First-principles data

TaI₄ (No. 12) by r²SCAN+rVV10 => mean Bader charge (Ta) 1.64 e, mean Bader charge (I) -0.41 e